DFT results

V2LiO6H (space group C2/c) by r2SCAN => shortest O–H bond length 1.20 Å, shortest V–O bond length 1.62 Å, shortest Li–O bond length 1.95 Å
LiTaO2 (space group P63/mmc) by r2SCAN => shortest Li–O bond length 2.11 Å, shortest Ta–O bond length 2.14 Å
PtSrH2Cl8 (space group P-1) by r2SCAN+rVV10 => shortest H–Cl bond length 1.36 Å, shortest Pt–Cl bond length 2.33 Å, shortest Sr–Cl bond length 2.86 Å
C10H12ClN3O (space group P-1) by r2SCAN+rVV10 => shortest H–N bond length 1.02 Å, shortest C–H bond length 1.08 Å, shortest C–O bond length 1.23 Å, shortest C–N bond length 1.32 Å, smallest carbon–carbon separation d_min 1.39 Å, shortest H–Cl bond length 2.09 Å
Zn4Ir2Sr3 (space group C2/m) by r2SCAN => shortest Ir–Zn bond length 2.45 Å, shortest Sr–Zn bond length 3.11 Å
In5HfMg4 (space group P4/mmm) by r2SCAN => shortest Hf–In bond length 3.13 Å, shortest Mg–In bond length 3.14 Å
OsLi2Na2O6 (space group P-31m) by r2SCAN => shortest Os–O bond length 1.85 Å, shortest Li–O bond length 2.05 Å, shortest Na–O bond length 2.38 Å
CrZnTlSe3 (space group P2_1/m) by r2SCAN => shortest Zn–Se bond length 2.40 Å, shortest Cr–Se bond length 2.49 Å, shortest Tl–Se bond length 3.25 Å